{"compound": "cadmium tin telluride (Cd3Sn2Te5)", "space_group": "C2/m", "method": "r2SCAN", "near-Fermi-level density of states (DOS, window half-width ≈ 0.2 eV) [states/eV per atom]": 0.182}
{"compound": "LiSr2AgAs2", "space_group": "P-6m2", "method": "BEEF-vdW", "formation energy [eV per atom]": -0.9}
{"compound": "Sc4SnN2S", "space_group": "P-6m2", "method": "PET-MAD-S 1.6 (machine-learned potential)", "elastic constant C44 [GPa]": 95.73, "Hill-averaged Poisson ratio": 0.186, "longitudinal wave speed cL in a polycrystal [km/s]": 7.123, "transverse sound velocity vt of the polycrystalline aggregate [km/s]": 4.424, "ΘD (elastic) [K]": 582.7}
{"compound": "scandium yttrium nitride (ScYN2)", "space_group": "Pmmn", "method": "PBEsol", "formation energy [eV per atom]": -1.9}
{"compound": "CaYZn4", "space_group": "F-43m", "method": "PET-OMat-S (machine-learned potential)", "formation energy [eV per atom]": -0.3}
{"compound": "Sr2AlGeP", "space_group": "P21/m", "method": "PET-OMAD-S (machine-learned potential)", "Hill-averaged shear modulus GH [GPa]": 23.22, "E_VRH [GPa]": 59.13, "Hill-averaged Poisson ratio": 0.273, "longitudinal wave speed cL in a polycrystal [km/s]": 4.377, "transverse sound velocity vt of the polycrystalline aggregate [km/s]": 2.445, "ΘD (elastic) [K]": 273.0}
{"compound": "Sc2Pd2AgAu", "space_group": "Amm2", "method": "rev-vdW-DF2", "theoretical electronic band gap [eV]": 0.0}
{"compound": "HgGaSTe", "space_group": "P-3m1", "method": "vdW-DF3-opt2", "formation energy [eV per atom]": -0.3}
{"compound": "In4BSb5", "space_group": "Imm2", "system": "(001) plane strained biaxially by +1%, remaining dimensions unchanged", "method": "LDA", "near-Fermi-level density of states (DOS, window half-width ≈ 0.2 eV) [states/eV per atom]": 0.050}
{"compound": "silver gallium aluminum oxide (Ag2GaAlO4)", "space_group": "I-4", "method": "PBEsol", "frequency of the lowest Γ-point optical mode (negative values denote imaginary frequencies) [cm⁻¹]": 40.23}
{"compound": "lithium silver telluride (LiAgTe)", "space_group": "P-6m2", "method": "vdW-DF3-opt2", "theoretical electronic band gap [eV]": 0.0}
{"compound": "PbSn4Se5", "space_group": "C2/m", "method": "PET-MAD-S 1.6 (machine-learned potential)", "Hill-averaged shear modulus GH [GPa]": 24.87, "E_VRH [GPa]": 63.83, "Hill-averaged Poisson ratio": 0.283, "longitudinal wave speed cL in a polycrystal [km/s]": 3.580, "transverse sound velocity vt of the polycrystalline aggregate [km/s]": 1.969, "ΘD (elastic) [K]": 215.5}
{"compound": "cadmium mercury zinc telluride (Cd2HgZnTe4)", "space_group": "Pmm2", "method": "LDA", "remark": "without LO-TO splitting", "highest Γ-point phonon frequency [cm⁻¹]": 181}
{"compound": "InGa2AlAs4", "space_group": "Pmm2", "system": "+0.8% biaxial strain in the (001) plane", "method": "HSE06", "theoretical electronic band gap [eV]": 1.2}
{"compound": "InGa3NAs3", "space_group": "Pm", "method": "MS-PBEl", "near-Fermi-level density of states (DOS, window half-width ≈ 0.2 eV) [states/eV per atom]": 0.043}
{"compound": "La-Sc-Zn compound LaScZn2", "space_group": "P4/mmm", "method": "r2SCAN", "near-Fermi-level density of states (DOS, window half-width ≈ 0.2 eV) [states/eV per atom]": 0.964, "mean carrier speed at the Fermi energy [10⁵ m/s]": 2.906, "polarization-averaged intraband plasma energy [eV]": 3.967, "Drude ħω_p (ab-plane component) [eV]": 4.350, "Drude plasma frequency for light polarized along c [eV]": 3.061, "⟨ρλ⟩ (orientational average) [10⁻¹⁶ Ω m²]": 12.34}
{"compound": "mercury zinc sulfide (Hg3Zn4S7)", "space_group": "I-4m2", "method": "HSE06", "theoretical electronic band gap [eV]": 1.8}
{"compound": "cesium lithium gold bromide (CsLi2Au3Br6)", "space_group": "C2/m", "method": "r2SCAN", "ρ [g/cc]": 5.035, "unit-cell edge length a [Å]": 7.721, "unit-cell parameter b [Å]": 13.26, "angle between the a and c axes of the conventional cell [°]": 104.8, "average distance from the Li site to its 6 nearest neighbors [Å]": 2.771}
{"compound": "V3CN2", "space_group": "Amm2", "method": "MACE-MPA-0 (machine-learned potential)", "volume per atom [Å³ per atom]": 10}
{"compound": "AlB2N3", "space_group": "Cmc21", "system": "pressurized to 8 GPa", "method": "HSE06", "theoretical electronic band gap [eV]": 5.7}
{"compound": "Ca-Pd-Zn compound Ca2Pd2Zn", "space_group": "Immm", "method": "optB88-vdW", "near-Fermi-level density of states (DOS, window half-width ≈ 0.2 eV) [states/eV per atom]": 0.396}
{"compound": "scandium aluminum oxide (ScAlO3)", "space_group": "P21/m", "system": "(100) biaxial strain, ε = -3%", "method": "PBEsol", "total energy per atom referenced to zero strain [meV/atom]": 16.58, "half-trace of the in-plane stress tensor (compression negative) [GPa]": -7.628}
{"compound": "cesium rubidium copper antimonide (Cs3Rb2CuSb2)", "space_group": "R-3m", "method": "PBEsol", "static εr": 15}
{"compound": "SrPtGe3", "space_group": "I4mm", "method": "r2SCAN", "volume per atom [Å³ per atom]": 21}
{"compound": "CuNiSn4", "space_group": "R-3m", "method": "HSE06", "volume per atom [Å³ per atom]": 21}
{"compound": "La2Cu2In", "space_group": "Immm", "method": "PBEsol", "ρ [g/cc]": 7.560, "mean nearest-neighbor separation [Å]": 2.792, "unit-cell edge length a [Å]": 4.512, "unit-cell parameter b [Å]": 5.985, "c [Å]": 8.456, "average distance from the La site to its 15 nearest neighbors [Å]": 3.394}
{"compound": "La4N2S3", "space_group": "C2/c", "method": "HSE06", "volume per atom [Å³ per atom]": 24}
{"compound": "barium zinc bismuth bromide (BaZnBiBr)", "space_group": "R-3m", "method": "LDA", "theoretical electronic band gap [eV]": 0.0}
{"compound": "hafnium tungsten vanadium carbide (Hf2W3VC6)", "space_group": "P3m1", "method": "r²SCAN+SOC", "volume per atom [Å³ per atom]": 11}
{"compound": "chalcopyrite-type CuPN2", "system": "(110) biaxial strain, ε = -0.8%", "method": "r2SCAN", "perpendicular strain ε⊥ along the (110) normal [%]": 0.650}
{"compound": "magnesium bismuth oxide (MgBiO3)", "space_group": "R-3", "system": "(10-10) biaxial strain, ε = +1%", "method": "r2SCAN", "volume per atom [Å³ per atom]": 14}
{"compound": "Ti3HfCN3", "space_group": "I4mm", "method": "PBEsol+DMFT", "largest screened d-shell local moment in the paramagnetic phase [Bohr magnetons]": 0.103, "largest instantaneous d-shell magnetic moment [Bohr magnetons]": 1.456, "ratio of the quasiparticle effective mass to the band mass": 1.148}